- Mg3FeO4 in Pm-3m: LAK (remark: doubtful: it includes the strain energy of another functional's geometry) excess enthalpy over a mechanical mixture of Fm-3m FeO and Fm-3m MgO 52.90 meV per atom